First-principles data

With r2SCAN+rVV10, we obtain for TaNbS2F4 (P4/mmm) (1 + 1 superlattice) a mean density of states in a window of roughly ±0.4 eV centred on E<sub>F</sub> of 0.447 states/eV per atom.
Calculations on Ni2Pd2SSeTe2 (P3m1) (2/2 SL) with PBEsol yield an atomic volume of 17.8 A^3/atom.
With PBE+D3, we obtain for an ultrathin sheet of BeSiCS (remark: doubtful) a VBM depth below vacuum of 4.87 eV.
With PBEsol, we obtain for Fe<sub>2</sub>MnCoPd<sub>2</sub>Ni<sub>2</sub> (Pmmm) (SL with (m, n) = (2, 2)) a D<sub>calc</sub> of 9.621 g/cc, a ⟨d<sub>NN</sub>⟩ of 2.550 Å, an a of 3.595 Å, a b-axis lattice constant of 3.627 Å, a lattice constant c of 14.71 Å and a mean Co–neighbor distance (12 nearest neighbors) of 2.559 Å.